compound, case, theory, remark, result
the reactant complex of the gas-phase ligand exchange MoO2(C2H5)Cl + Zn(C2H5)2 → MoO2(C2H5)2 + Zn(C2H5)Cl, singlet, ωB97M-V//ωB97X-D3(BJ), not checked against measurements, "H_rel (298 K, separated reactants as zero) -24.2 kJ/mol"
diamond cubic silicon, "tellurium substitutional next to a tin substitutional (Te_Si–Sn_Si), in its lowest form at each charge", DD-r²SCAN, -, "V_rel (q = 0) 21.6 Å3; dE_f/dε for biaxial strain in the (001) plane, tension positive, q = 0 -169 meV/%; minimum ∂E_form/∂ε over orientations, uniaxial tension along [110] with lateral relaxation, charge state 0 -106 meV/%; strain derivative of the defect formation energy for uniaxial stress along [110] (tensile strain positive), charge state 0, maximum over defect orientations -53 meV/%"
monoclinic hafnium oxide, "vacancy on the oxygen sublattice next to a nitrogen-for-oxygen substitution (V_O–N_O), on the O site with 3 Hf neighbours at a mean 2.08 Å and the O site with 3 Hf neighbours at a mean 2.08 Å, net spin 0 μB at charge +3 and 1 μB at charge +2, in a metastable form at charge +2", r²SCAN + one-dimensional multiphonon theory with HSE06 coupling, "one charge is never the lowest (negative U); from an extrapolated curve; other routes probably dominate; depends on where the coupling is taken; such values missed their lab check badly, and real capture can be far faster", "electron capture cross-section σn at 300 K via direct multiphonon emission, defect charge q = +3 before capture 5.2e-15 cm²"
amorphous In-Ga oxide (In:Ga = 1:2), "O atom (bonded to 1 In and 2 Ga; 3.19 Å from the defect) at interstitial H (charge -1; as a hydroxyl; nearest metals Ga at 2.5 Å, In at 2.7 Å, Ga at 2.8 Å, Ga at 3.0 Å and In at 3.1 Å)", r²SCAN, "such values missed their lab check; a learned potential made the glass; metals trap two of the electrons, and in HSE06 such forms are almost never as stable as charge +1", ¹⁷O QCC (C_Q) 4.63 MHz; EFG asymmetry parameter η 0.66
amorphous In2O3, "reaction In-O + NH3 → In-NH2 + H-O of one molecule with one In-O bond, lowest found in a search over such bonds", r²SCAN on r²SCAN+rVV10 geometries, the same calculation in r2SCAN+rVV10 missed its lab check on reaction energies; a learned potential made the glass; the search is unsure in glasses with a metal, "ΔrE relative to the infinitely separated molecule and glass, negative if exoergic 0.42 eV"
amorphous Ga-Zn mixed oxide with a molar Ga-to-Zn ratio of 2:1, "Ga atom (bonded to 4 O at 1.81 to 1.88 Å) (the lower in coupling of 2 such), defect-free, quenched sample 5", HSE06 on r²SCAN geometries, such values missed their lab check; a learned potential made the glass, ⁷¹Ga QCC (C_Q) 10.8 MHz
bare rutile-phase TiO2(110) slab, "reaction Ti(Me2amd)* + H(Me2amd)(g) → Ti(Me2amd)2* + H* (on O) (Me2amd = N,N'-dimethylacetamidinate) at a top Ti atom (originally bonded to 5 O), 1.15 nm² cell", RPBE//r²SCAN+rVV10, not checked against measurements; a state may be metastable; crowded by its periodic images; sensitive to the slab's thickness, energy of reaction for ligand uptake 1.71 eV
bare amorphous Al2O3 substrate, "C atom (in C4H12NSi; bonded to 3 H and N; one of 2 alike) of reacted SiMe3(NMe2) (split into C4H12NSi (on Al and O) and CH3 (on Al)), coverage 0.90 per nm²", HSE06 ΔSCF on r²SCAN+rVV10 geometries, "not checked against measurements; one small patch, and a learned potential made the glass; other products may be lower", XPS chemical shift of C 1s with respect to C bonded to 3 H and one N in gaseous (dimethylamino)trimethylsilane 0.59 eV
amorphous CaMgSi2O6, "reaction Si-O + NH3 → Si-NH2 + H-O of one molecule with one Si-O bond, at one 1.6 Å bond picked as typical, with the attacked Si bonded to 4 O, and the leaving O to 1 Si, 1 Mg and 1 Ca at angles of 118° and 144° to the bond", transition-state theory on r²SCAN+rVV10, not checked against measurements; a learned potential made the glass; other bonds change too; may be several orders of magnitude too high; the search is unsure in glasses with a metal; leaves out any barrier to the bond's final parting; no tunnelling or back reaction, "base-10 logarithm of the per-bond reaction rate in s⁻¹ under equilibrium with the gas phase (p = 1 bar, T = 25 °C) -29.8"
single-layer α-In2Se3-structured AlInTe3 with atomic planes Te/Al/Te/In/Te from the bottom up, "the polar form is the one with its fourfold metal below, in the reversed form with its fourfold metal above, on the polar form's lattice", PBEsol with spin-orbit coupling, not checked against measurements, calculated E_gap 0.89 eV
amorphous In-Ga-Zn oxide (In:Ga:Zn = 2:1:1), "In atom (bonded to 6 O at 2.15 to 2.35 Å), defect-free, quenched sample 8", r²SCAN, "such values missed their lab check, which had only other elements; a learned potential made the glass", ¹¹⁵In nuclear quadrupole coupling constant (C_Q) -135 MHz; EFG asymmetry parameter η 0.68
bare (100) face of TiN, "Cl atom (bonded to Hf, and to Ti of the surface; one of 2 alike) of intact adsorbed HfCp2Cl2, coverage 0.86 per nm²", r²SCAN ΔSCF on r²SCAN+rVV10 geometries, "its lab check passed, but had no case like this", "Cl 2p3/2 core-level binding energy (CLBE, Fermi-level reference, aligned to one measured peak) 199.51 eV"